compound	symmetry	system	functional	remark	result
CF₃C(O)CC(O)O* → CF₂C(O)CC(O)O* + F* on Cu(111)	-	-	rev-vdW-DF2	-	C-F bond length in the transition state (breaking bond) 2.01 Å; TS imaginary mode frequency with a frozen slab (absolute value) 268 cm⁻¹; net QTAIM charge on the adsorbate in the transition state -1.82 e; zero-point energy contribution to the forward activation barrier -0.06 eV
alpha-quartz SiO₂	-	arsenic on the silicon site next to a fluorine interstitial defect, charge -1, spin 1/2, about C1 symmetry, nucleus: Si with 4 O at 1.60 to 1.63 Å, 3.07 Å from the atom with the most spin	PBEsol on HSE06 geometries	this charge is never the stable one	N↑ − N↓ in the atom's Voronoi cell 0.007 electrons
elementary step cyclo[CH(O)CH₂CH₂CHCHCH]* → cyclo[CCHCH(O)CH₂CH₂CH]* + H* on the Ru(0001) surface	-	-	RPBE//rev-vdW-DF2	-	intrinsic activation energy of the surface step, from the adsorbed reactant 0.57 eV
breaking of the silicon-silicon bond in Si(SiH₃)₂(OH)-SiH₃ (a molecular model of silicon) by the HF₂⁻ ion in water	-	4 extra explicit H2O, [etchant] = 1 M, associative pathway	LC-ωPBE-D3(BJ)/SMD//B3LYP-D4	this method missed its lab check	Gibbs free energy of the reactant complex relative to the separated reactants at 25 °C 22.9 kJ mol⁻¹; G(TS1) − ΣG(isolated reactants) at 25 °C (Si–F bond formation and 2 H transfers) 58.8 kJ mol⁻¹; Gibbs energy change from the separated reactants to the first intermediate (adduct) at 25 °C 43.0 kJ mol⁻¹; ΔG of the second intermediate vs. separated reactants (bond broken, new group bound to the center, 25 °C) 85.3 kJ mol⁻¹; relative free energy of TS3 (2 H transfers, 25 °C, isolated reactants = 0) 85.2 kJ mol⁻¹; G(product complex) − G(separated reactants) at 25 °C -70.2 kJ mol⁻¹
initially bare monoclinic HfO2(-111), then modified (O replaced by 2 F: 0.8 per nm²)	-	recoil ejection of HfF from the surface, kick along the outward normal to the group HfF as a whole with ligands that it shared with its neighbours, which has 5 Hf-O, 1 Hf-F and 1 F-Hf bonds to the surface and whose Hf lies 1.23 Å below the highest atom, 1.31 nm² cell at 0 K, one trajectory after a recoil of 19.28 eV	r2SCAN molecular dynamics	may be off, as the trajectory didn't conserve energy well	magnetic moment summed over the atomic spheres of the HfF at 13.57 fs 0.00 μB; magnetic moment summed over the atomic spheres of the HfF at 24.88 fs 0.00 μB; magnetic moment summed over the atomic spheres of the HfF at 39.9 fs 0.00 μB; magnetic moment summed over the atomic spheres of the HfF at 56.87 fs 0.00 μB; magnetic moment summed over the atomic spheres of the HfF at 79.72 fs 0.00 μB; magnetic moment summed over the atomic spheres of the HfF at 109.13 fs 0.00 μB
Si	-	germanium substitutional next to a lithium interstitial defect, charge +1, atom: Li with 1 Ge at 2.44 Å and 9 Si at 2.45 to 2.76 Å, part of the defect	PBEsol ΔSCF on r2SCAN geometries	such values missed their lab check, which had only other elements; one k-point can split like atoms by about 0.3 eV	Li 1s core-level binding energy shift relative to interstitial Li in charge state +1 0.04 eV
[MoCl₃(H₂O)₃] in water	-	octahedral coordination, spin quartet	B3LYP-D4/C-PCM with 12 explicit outer waters	-	av. Mo–Cl bond distance 2.448 Å; average Mo–OH₂ bond length 2.184 Å; number of solute–outer water hydrogen bonds with the solute as donor 6; number of H-bonds accepted from outer-shell waters 4
low-density amorphous InGaZnO₄ (5.24 g/cm³)	-	In atom (bonded to 5 O; to 6 O without the defect; 2.55 Å from the defect) at an O vacancy holding one H (charge -1; as H on metal; the missing O was bonded to 2 In, 1 Ga and 1 Zn; nearest metals Zn at 1.8 Å, Ga at 1.9 Å, In at 2.0 Å, In at 2.6 Å and In at 3.8 Å)	HSE06 on r2SCAN geometries	such values missed their lab check, which had only other elements; a learned potential made the glass; it may ionize in a larger cell; metals trap two of the electrons, and in HSE06 such forms are almost never as stable as charge +1	C_Q (e²qQ/h) of ¹¹⁵In -255 MHz
NiAl	Pm-3m	cleavage on the (110) plane, cut between atomic planes 2.02 Å apart, with Ni and Al outermost on both sides	RPBE on rescaled r2SCAN geometries	not checked against measurements	ideal work of separation to form two surfaces relaxed with (1×1) periodicity 2.88 J/m²; rigid W_sep (both faces together, unrelaxed) 2.99 J/m²; σ_max of the rigid traction–separation curve (estimated at the r²SCAN peak position) 22.7 GPa
LuAl₂	Fd3̄m	lutetium self-interstitial	r2SCAN	not checked against measurements; its lowest form is Lu on Al's site plus Al interstitial	effective formation energy at 300 °C and exact stoichiometry 4.99 eV; complex binding energy for Lu on Al's site and Al interstitial (positive if bound) 0.83 eV
Cl₂ adsorbed on the amorphous Al₂O₃ surface carrying 7.2 OH per square nanometre	-	molecular adsorbate, areal density 0.90 nm⁻²	r2SCAN+rVV10	one small patch, and a learned potential made the glass; the surface is metastable, as it has a lower form	Bader net charge on the adsorbed molecule or its fragments -0.14 e; vacuum level shift ΔE_vac due to adsorption 0.15 eV
gaseous Mn(NH2NH)Cp	-	-	ωB97M-V//ωB97X-D3(BJ)	-	ground-state spin multiplicity (2S+1) 6
Co(CH₃N(CH₂)CH₂CH₂N(CH₃)CH₃)Cl₂(ads) on CoAl(110) (Al/Co termination)	-	-	optB88-vdW//rev-vdW-DF2	the same calculation in rev-vdW-DF2 missed its lab check	formation energy E_f with respect to solid cobalt and gaseous CH₄, NH₃, HCl and H₂ 3.05 eV
polar orthorhombic (Pca21) HfO₂ with Sc on 3.12% of the cation sites and Ta on 3.12% of the cation sites	-	stress-free, one Hf₃₀ScTaO₆₄ SQS, homogeneous ferroelectric reversal along the tetragonal-mediated path	r2SCAN+rVV10	-	anion switching displacement relative to the cations (mean) 0.572 Å; effective charge of an anion over its travel -1.95 e
a Ga vacancy with added H near the interface of amorphous Al2O3 on amorphous InGa3Zn2O8	-	2.2 Å into the amorphous InGa3Zn2O8 from interface 1	HSE06	one site in one model	net spin magnetic moment in charge state +2 2 μB; nearest-neighbor distance of the H atom, to O, charge state +2 0.973 Å; IAO charge of the H atom, charge state +2 0.38 e; maximum on-site spin moment from Hirshfeld partitioning, on O, charge state +2 0.96 μB
wurtzite Ga0.75Sc0.25N with La on 4.17% of the cation sites	-	stress-free, one quasi-random Ga34Sc12La2N48 cell	LDA	not checked against measurements	ε_⊥^S (static, E ⊥ c) 11.51; κ_33 (static, fixed strain) 14.21
BOH* → OH* + B* on Mo(111)	-	-	harmonic transition-state theory on r2SCAN+rVV10//rev-vdW-DF2	the same calculation in rev-vdW-DF2 missed its lab check on barriers	log10(k_1/s⁻¹), forward step, T = 200 °C 7.2; log10(k_1/s⁻¹), forward step, T = 300 °C 8.3; log10(k_1/s⁻¹), forward step, T = 400 °C 9.0; log10 k_b (s⁻¹ per site, unit coverages) at 300 °C 6.0
the reaction CH3CH2CH2CH3* → CH3CH2CH2CH2* + H* on Si-terminated Mo3Si(110)	-	-	r2SCAN+rVV10//rev-vdW-DF2	the same calculation in rev-vdW-DF2 missed its lab check; the barrier may be too low, as DFT didn't follow the whole path	intrinsic activation energy of the surface step, from the adsorbed reactant 1.16 eV; apparent activation energy relative to the gas-phase reactant 0.73 eV
AuAl2	Fm-3m	interstitial F, under 1 bar each of HF and H2, if no compound forms	r2SCAN	not checked against measurements	log10 of the equilibrium concentration of dissolved F in atoms per host atom at 100 °C -14.2; log10 of the equilibrium concentration of dissolved F in atoms per host atom at 400 °C -9.4; log10 of the equilibrium concentration of dissolved F in atoms per host atom at 800 °C -7.0
bare TiN(100) surface	-	reaction acetone → C3H5O* + H* (by C-H scission, on the surface's metal atoms), 1.16 nm² supercell	rev-vdW-DF2//r2SCAN+rVV10	not checked against measurements	reaction energy from the separated reactants to the adsorbed products -0.84 eV
OH-covered Cu₂O(100) (5.6 bridging OH per nm²), a model for native Cu oxide	-	reaction MoOF4 → MoOF3* + F*, 1.43 nm² supercell, gas pressure 10 Pa	transition-state theory on HSE06-D3(BJ)//r2SCAN+rVV10	r2SCAN+rVV10 missed its lab check on sticking probabilities; a lower path may exist; an electron probably moves on adsorption; with estimated vibrations	decadic logarithm of the rate coefficient in s⁻¹ for reaction out of the adsorbed state at 250 °C 2.9
wurtzite Al₀.₇₅Sc₀.₂₅N in which Be replaces 4.17% of the cations and O replaces 4.17% of the anions	-	zero pressure, single Al₃₄Sc₁₂Be₂N₄₆O₂ SQS realization, lowest switching path found with all atoms free to move independently, 48 f.u.	r2SCAN+rVV10	-	V‡ per cation site 22.50 Å³; c/a ratio at the saddle point 1.528; calculated E_gap (at the transition state) 3.31 eV
AlN in the flat-layer P6_3/mmc-type hexagonal structure (planarity imposed), 16.7% of cation sites occupied by Y	-	epitaxial constraint: wurtzite-phase (0001), biaxial strain +1%, single quasirandom configuration, Al₄₀Y₈N₄₈	PBEsol	not checked against measurements	relative energy with respect to the wurtzite film 292.7 meV per formula unit
a free-standing (100) film of 6 cation layers cut from polar orthorhombic (Pca21) ZrO2	-	polar axis c, 1×2 cell, bare, doped with 2 Gd for Zr and 1 O vacancy per 51 Å² cell, dopants in the middle layers	r2SCAN+rVV10	not checked against measurements; the doped film is only metastable; the k-mesh can miss a band edge; 4f levels left out	ionization energy (IE) on the side with the higher vacuum energy 7.58 eV; ionization energy of the surface with the lower vacuum level 7.24 eV; E_vac − E_CBM at the surface with the higher vacuum level 3.88 eV; lower-vacuum-level-side electron affinity 3.54 eV; calculated E_gap (counting any surface states) 3.70 eV
beta-Si₃N₄	-	oxygen interstitial defect next to an oxygen interstitial defect, charge -2, on the N site with 3 Si at 1.73 to 1.74 Å, atom: N with 1 N at 1.45 Å and 2 Si at 1.67 to 1.90 Å, part of the defect	HSE06 ΔSCF on r2SCAN geometries	such values missed their lab check	N 1s core-level shift with respect to the site-averaged pristine bulk value -1.32 eV
LiF (100)	-	reaction Li* + F* + SiBr4(g) → Li vacancy + LiBr(g) + SiFBr3(g) at a top Li atom (originally bonded to 5 F), 1.18 nm² surface cell	ωB97M-V//r2SCAN+rVV10	r2SCAN+rVV10 missed its lab check on which materials etch	net reaction energy per atom removed 3.03 eV
non-crystalline Ga₂O₃	-	O atom (bonded to 4 Ga; 3.41 Å from the defect) at an O vacancy (charge +2; the missing O was bonded to 3 Ga; nearest metals Ga at 1.7 Å, Ga at 2.0 Å, Ga at 2.0 Å, Ga at 3.0 Å and Ga at 3.5 Å)	LAK on r2SCAN geometries	such values missed their lab check; a learned potential made the glass; includes a lasting rearrangement of the glass	nuclear quadrupole coupling constant C_Q of ¹⁷O -1.70 MHz
AlPt	P2₁3	free-standing 1.03 nm thick (110) film, 18-layer slab, Al-terminated on both sides, surface layer 0.65 Å above the next Al/Pt layer before relaxation	RPBE on rescaled r2SCAN geometries	this method missed its lab check on elements' work functions	work function 4.50 eV
reaction [Ti(OH)₄(H₂O)₂] + C₂H₈O₇P₂ ⇌ [TiO(C₂H₆O₇P₂)(H₂O)₃] + 2 H₂O in aqueous solution	-	ligand, in any protonation state: 1-hydroxyethane-1,1-diphosphonate	r2SCAN-D4/SMD//B3LYP-D4 with 12 explicit outer waters	not checked against measurements, and ωB97M-V/SMD's mean absolute error on binding constants is 1.8 log units	log K at 25 °C 10.1
In-Ga-Zn oxide (amorphous, 1:3:2 metal atomic ratio)	-	Ga atom (bonded to 4 O; 3.96 Å from the defect) at interstitial H (charge -1; as a hydroxyl; nearest metals Ga at 2.3 Å, Zn at 2.6 Å, Ga at 2.7 Å, Zn at 2.9 Å and Zn at 3.3 Å)	HSE06 on r2SCAN geometries	such values missed their lab check; a learned potential made the glass; metals trap two of the electrons, and in HSE06 such forms are almost never as stable as charge +1	gallium-71 quadrupolar coupling C_Q 18.2 MHz
one Hf atom on free-standing graphene with a Stone-Wales defect	-	-	HSE06+rVV10 on r2SCAN+rVV10 geometries	not checked against measurements	through-plane migration barrier across the sheet from the landing site 3.76 eV
B11 CuTi	-	r2SCAN-optimized geometry	r2SCAN + Boltzmann transport with a constant mean free path	this method missed its lab check; a component's sign depends on the scattering that is assumed	ordinary R_H at 295 K (H ∥ a, low-field limit, negative if electron-like) 1.39 ×10⁻¹⁰ m³/C; 295 K low-field ordinary Hall coefficient (B along c, electrons negative, holes positive) 0.218 ×10⁻¹⁰ m³/C; ordinary Hall coefficient R_0 in the weak-field limit at 295 K, averaged over directions (negative for electron-like carriers) 1.00 ×10⁻¹⁰ m³/C